Formula & Case & Method & Remark & Result \\
\hline
amorphous In-Ga-Zn-O (In:Ga:Zn = 1:3:6) & O atom (bonded to 1 In, 2 Ga and 1 Zn at 1.84 to 2.37 Å), defect-free, melt-quenched sample 3 & r²SCAN & such values missed their lab check; a learned potential made the glass & C_Q(¹⁷O) 3.26 MHz; electric field gradient asymmetry parameter 0.86 \\
*CH$_{2}$CH + *O → *C$_{2}$H$_{2}$ + *OH on Mo(321) & - & rev-vdW-DF2 & this method missed its lab check & activation energy relative to the separately adsorbed reactants 1.24 eV \\
amorphous GaZnO_x (Ga/Zn = 5/1) & Zn atom (neighbours O at 1.94, 1.98, 2.10, 2.10 and 2.36 Å; nearest metal Ga at 2.81 Å; 7.09 Å from the defect) at an O vacancy holding one H (charge 0; as H on metal; the missing O was bonded to 3 Ga; nearest metals Ga at 1.7 Å, Ga at 1.8 Å, Ga at 2.4 Å, Ga at 3.4 Å and Ga at 3.7 Å) & LAK on r²SCAN geometries & a learned potential made the glass; this form is never the stable one in HSE06 & s contribution to the local spin moment in the PAW sphere 0.002 electrons; spin-up minus spin-down p occupancy of the atom's PAW sphere 0.002 electrons; d spin density integrated over the atom's PAW sphere 0.003 electrons \\
tetragonal hafnium dioxide & Mo$_\text{i}$ defect, chemical potentials referenced to the elemental phases & r²SCAN with HSE06 band edges & a lower state may be missing; not checked against measurements & defect formation energy at mid-gap 3.56 eV; favored charge state for the Fermi level at the gap center 2 e \\
step acac → CH$_{3}$C(O)CHC(CH$_{2}$)O + H with all species adsorbed on ruthenium (10$\bar{1}$1) & acac: acetylacetonate & harmonic transition-state theory on r²SCAN+rVV10//rev-vdW-DF2 & the same calculation in rev-vdW-DF2 missed its lab check on barriers & log10 of the forward rate constant in s⁻¹ at 200 °C 12.3; log10 of the forward rate constant in s⁻¹ at 300 °C 12.4; log10 of the forward rate constant in s⁻¹ at 400 °C 12.5; log10(k$_{rev}$/s⁻¹) at 300 °C, per site at unit coverages 6.2 \\
N_O + H near the a-Al$_{2}$O$_{3}$/bixbyite-In$_{2}$O$_{3}$(001) interface & in bixbyite In$_{2}$O$_{3}$, 7.2 Å from interface 1 & TASK & one site in one model; a metastable level in HSE06; the passivant doesn't stay bonded at the defect; the same calculation in HSE06 missed its lab check & (+3/+2) charge-transition level measured from the valence-band top of bixbyite In$_{2}$O$_{3}$ 0.71 eV; (+2/+1) charge-transition level measured from the valence-band top of bixbyite In$_{2}$O$_{3}$ 0.26 eV; (+1/0) charge-transition level measured from the valence-band top of bixbyite In$_{2}$O$_{3}$ 0.15 eV \\
Ca-Zr co-doped wurtzite GaN with 12.5% Ca and 12.5% Zr on the cation sites & fully relaxed Ga$_{36}$Ca$_{6}$Zr$_{6}$N$_{48}$ supercell, one special quasi-random structure & r²SCAN & not checked against measurements & c-axis longitudinal acoustic velocity with piezoelectric stiffening 6.88 km/s \\
gaseous SiHF3 & name: trifluorosilane & binary-encounter-Bethe (BEB) theory on Hartree-Fock orbitals with an ωB97M-V threshold & - & maximum total EI cross section 5.21 Å² \\